Calculated properties

We ran DFT-PBEsol on Cu₃Ag₃Sn₂Sb₂ (#6) and found that its polycrystalline shear modulus in the Voigt-Reuss-Hill approximation is 21.50 GPa, its isotropic Young's modulus in the Voigt–Reuss–Hill (VRH) scheme is 59.65 GPa, its frequency of the highest optical mode at Γ in the computed cell is 181.9 cm⁻¹, its ν_H is 0.387, its longitudinal sound speed in the polycrystalline material is 3.659 km/s and its speed of sound (shear waves, polycrystal) is 1.570 km/s.
When ThCd₂ (#191) is calculated with DFT-PBEsol, the calculated energy gap is 0.00 eV.